Calculated properties

When the reaction SbH3(g) → SbH2* + H* (dissociative adsorption; SbH2 goes to the Al atom and H to the As atom) at two bonded surface atoms (bare Al and bare As) on clean (110) surface of AlAs (1.36 nm² cell) is calculated with r2SCAN+rVV10, the TS bond length of the new Sb-Al bond is 2.79 Å, the TS bond length of the new H-As bond is 1.80 Å, the saddle-point distance R(Sb···H) of the bond broken in the reaction is 2.29 Å and the lower bound on the imaginary frequency of the transition state is 399 1/cm.